Simulation summary

Compound  Space group  Case  Theory  Atomic volume [A^3/atom]
VWIrNi  Pmmm  -  r2SCAN+rVV10  13.2
HfSnO4  P-421m  2 + 2 superlattice  PET-OMat-S (machine-learned potential)  12.7